DFT results

crystal & space group & functional & cell volume per atom [Å^3/atom] \\
\hline
Ag2AlBSe4 & I-4 & HSE06 & 21.9 \\
Sr2HoIrO6 & C2/m & r2SCAN & 13.7 \\